Computed values

| Crystal | Space group | Case | Theory | Remark | Result |
|---|---|---|---|---|---|
| orthorhombic Ti3Ba4O10 | Fmm2, no. 42 | hafnium dopant on a titanium site (site 1 of 2), 1 in 6 | r2SCAN+D3(BJ)-ATM | - | ΔE_sub -1.10 eV |
| orthorhombic CuSiO3 | Pmma, no. 51 | bismuth dopant on a silicon site, 1 in 6 | PBEsol | not the ground state | total spin magnetic moment of the cell 5 μB; maximum spin magnetic moment on a single atom 0.686 μB |
| rhombohedral ZnAgPdBa | R3m, no. 160 | (11-20)-oriented surface, 11.2 Å film | HSE06 | doubtful: it includes the strain energy of another functional's geometry | surface energy 0.66 J/m2 |
| orthorhombic In3Zr2Sc | Cmmm, no. 65 | - | HSE12+SOC | - | density of states within about 0.2 eV of the Fermi energy 0.582 states/eV per atom |
| FeB-type TiSi | Pnma | (110) surface, 6.3 Å film | vdW-DF-cx | doubtful: it includes the strain energy of another functional's geometry | surface energy 2.26 J/m2 |
| tetragonal Pd6NbCa | P4/mmm, no. 123 | lanthanum dopant on a calcium site, 1 in 4 | LDA | - | density of states within about 0.4 eV of the Fermi energy 0.312 states/eV per atom |
| LaAl2Si2 | Fmmm | - | HSE06 | - | calculated electronic band gap 0.00 eV |
| PdSr2 | - | (001) thin film, about 10 Å thick, with La for the outermost Sr | SOGGA | - | density of states within about 0.2 eV of the Fermi energy 0.923 states/eV per atom |
| hexagonal Al2C | P63/mmc, no. 194 | (11-20)-oriented surface, 9.3 Å film | HSE06 | - | calculated minimum direct band gap 0.533 eV |
| tetragonal In3Pd4Hf | I4/mmm, no. 139 | (100)-oriented surface, 11.6 Å film | PBEsol | - | vacuum work function 4.54 eV |
| GaAl2P3 | P3m1 | - | DD-r2SCANH | - | calculated widest band gap in the vicinity of the Fermi level 2.603 eV; calculated HOMO-LUMO gap 2.603 eV |
| monoclinic CdZn3Mg4Te8 | C2, no. 5 | - | HSE06 | - | V/N 32.0 Å³/atom |
| beta-Nb2C | - | arsenic dopant on a niobium site, 1 in 18 | HSE06 | - | ΔE_sub 3.65 eV |
| tetragonal Au3BaSi | I4mm, no. 107 | (100)-oriented surface, 9.3 Å film | HSEsol+SOC | - | calculated electronic band gap 0.00 eV |
| monoclinic ZrHfS2Se2 | P2/m, no. 10 | phosphorus dopant on a selenium site (next to 3 Zr), 1 in 8 | HSE06+D3(BJ) | doubtful: it includes the strain energy of another functional's geometry | ΔE_sub 2.59 eV |
| β-Si3N4 | P63/m, no. 176 | manganese dopant on a silicon site, 1 in 18 | HSE06 | - | unit cell dimension a 7.600 Å; lattice parameter c 2.928 Å; average distance from the impurity site to the 4 nearest atoms 1.828 Å; ΔV/V (per-atom volumes) 1.016 % |